We ran r2SCAN ΔSCF on r2SCAN+rVV10 geometries on a Cl atom (bonded to Mo) of intact adsorbed MoCl5 on clean c-TaN(100) with a distorted structure (coverage 0.65 per nm²) (remark: not checked against measurements; the thin slab distorts; the surface is metastable, as it has a lower form; may be in another magnetic state; the slab is probably too thin, so it may be 0.4 eV off) and found that its ΔBE(Cl 2p3/2) vs. Cl bonded to H in HCl(g) (adsorbate-free surface work function Φ added) is -6.79 eV, its Cl 2p3/2 BE shift, initial-state part (adsorbate-free surface WF added, reference: Cl bonded to H in gas-phase HCl) is -3.19 eV and its electronic relaxation part of the work-function-corrected chlorine 2p3/2 XPS shift vs. Cl attached to H in HCl vapour (Φ of the adsorbate-free surface added) is -3.60 eV.
When a Cl atom (bonded to Hf, and to Hf of the surface) of intact adsorbed HfCl4 on hydroxylated monoclinic HfO2(-111), with 2.3 terminal OH, 2.3 bridging OH and 2.3 H2O per nm² (coverage 0.76 per nm²) is calculated with r2SCAN ΔSCF on r2SCAN+rVV10 geometries (remark: not checked against measurements; a bond of the surface opens), the chemical shift ΔE_b of the chlorine 2p3/2 binding energy relative to chlorine bonded to hafnium in HfCl4 vapour is -2.15 eV, the initial-state term of ΔE_B(Cl 2p3/2) relative to Cl attached to Hf in HfCl4 gas is -0.88 eV and the electronic relaxation part of the chlorine 2p3/2 XPS shift, referenced to Cl attached to Hf in HfCl4 vapour is -1.27 eV.
We ran PBEsol ΔSCF on r2SCAN+rVV10 geometries on a Cl atom (in BCl2; bonded to B; one of 2 alike) of reacted BCl3 (split into BCl2HO (with OH from the slab, with no bond to the surface) and Cl (on Ge)) on OH/H-terminated Ge(100)-(2×1) (one of each per dimer, all OH on the same side of the dimer row) (coverage 0.78 per nm²) (remark: not checked against measurements; other products may be lower) and found that its chemical shift ΔE_b of the chlorine 2p3/2 binding energy relative to chlorine bonded to boron in BCl3 vapour is -2.34 eV.